Computed values

BiAlOsO6 (P312) by DFT (r2SCAN) -> magnetic moment per atom 0.00 μB per atom
ordered Hf0.5Ti0.5Pd3 (P4/mmm, no. 123) by DFT (r2SCAN) -> magnetic moment per atom 0.00 μB per atom
Ge4 La2 Mn1 (Amm2, no. 38) by DFT (r2SCAN) -> magnetic moment per atom 0.00 μB per atom
B2 O6 Ru1 Sr1 (R-3, no. 148) by DFT (r2SCAN) -> magnetic moment per atom 0.00 μB per atom